First-principles data

Crystal  Space group  Method  Remark  Result
BiCuS3Sr  Cmcm  r²SCAN  elastically unstable  elastic tensor component C11 120 GPa; elastic tensor component C12 39.2 GPa; elastic tensor component C13 27.5 GPa; elastic tensor component C22 78.3 GPa; elastic tensor component C23 34.3 GPa; elastic tensor component C33 104 GPa
C12H11Cl2N5O2  P-1  r²SCAN+rVV10  -  effective mass of holes in the a direction 2.9 m_0